Computed values

At the r2SCAN-D4//PBE0-D3(BJ) level, the gas-phase reaction Al(N(CH3)2)2F → Al(N(CH3)2)(CH3N)F + CH3 (remark: not checked against measurements) shows a molar enthalpy of reaction at 298 K of 328.4 kJ mol⁻¹.
According to PW6B95-D3(BJ)//ωB97X-D3(BJ), NbCl₅ + AlI₃ → NbCl₄I + AlClI₂ (gas-phase ligand exchange) (remark: not checked against measurements) has an enthalpy change from reactants to products at 298 K of -5.0 kJ mol⁻¹.